Simulation summary

a free-standing (111) film of 6 cation layers cut from polar orthorhombic (Pca21) Hf0.5Zr0.5O2, polar axis c, Hf and Zr in alternate planes, with 1 × (OH⁻ added on the positive face and H⁺ added on the negative face), doped with 2 Y for Hf and 1 O vacancy per 45 Å² cell, dopants in the outermost cation layer at the polarization's positive face by one-shot HSE06 on r2SCAN+rVV10 orbitals and geometries (remark: not checked against measurements; includes a lasting rearrangement of the host) -> solution energy relative to bixbyite Y₂O₃ and monoclinic HfO₂ -0.895 eV per Y
free-standing (0001) film of 6 cation layers cut from hexagonal (P-3m1) La₂O₃, clean 2×2 slab cell, 1 Y replacing La per 53 Å² cell, dopants one cation layer below the surface, indices w.r.t. the 3.9 × 3.9 × 6.1 Å cell by PBEsol on r2SCAN+rVV10 geometries (remark: not checked against measurements) -> solution energy (taking up bixbyite Y2O3 and giving off hexagonal La2O3) 0.201 eV per Y, change in the vacuum level difference across the slab relative to the undoped slab (surface closer to the dopants minus surface farther away) 0.02 eV